Computed values

r2SCAN run on hexagonal Cu₂TiAl (space group P6₃/mmc) finished: bulk resistivity times mean free path along the axis where the product is largest = 21.5 ×10⁻¹⁶ Ω m²
r2SCAN run on tetragonal CaRhAs₂ (space group P4/nmm) finished: CIELAB lightness L* = 77, CIELAB a* = -6, b* (CIELAB color) = 4, CIELAB chroma C* = 7